Simulation summary

- cubic Ti6AlTlN2 (Fm-3m): PET-OMat-S (machine-learned potential) shear modulus (Hill average) 42.92 GPa, Young's modulus (Hill average) 117.5 GPa, highest zone-centre vibration of the computed cell 595.7 cm⁻¹, energy of mixing from Ti3TlN and Ti3AlN in the Pm-3m structure 7.787 meV/atom, Poisson's ratio (Hill average) 0.368
- FeNi3B4 (Amm2): PBEsol energy of formation -0.35 eV per atom
- orthorhombic HfWO4(010) surface (Cmmm), 6.9 Å slab: r2SCAN density of states within about 0.2 eV of the Fermi level 0.397 states/eV per atom
- monoclinic TiNbGe4 (C2), Sc_Ti defect, 1 in every 5 substituted: PBE lattice constant a 3.728 Å, lattice constant b 14.46 Å, lattice constant c 3.752 Å, mean distance from the doped site to its 10 nearest neighbours 2.839 Å, change in volume per atom 1.074 %
- monoclinic ScVB2(010) surface (P21/m), 6.1 Å slab: PBE (remark: doubtful: it includes the strain energy of another functional's geometry) surface energy 2.61 J/m²
- Cd5HgS3Se3 (Pm): PBE+rVV10L (remark: doubtful: it includes the strain energy of another functional's geometry) energy of formation -0.53 eV per atom
- hexagonal Rh3Al(0001) surface (P63/mmc), 8.6 Å slab: r2SCAN mean distance to the nearest neighbour 2.606 Å, distance between the film's outermost nuclei 6.402 Å, shortest distance between two atoms 2.592 Å
- monoclinic TiSnS2Se2 (Cm): PBE+D3(BJ) calculated band gap 0.00 eV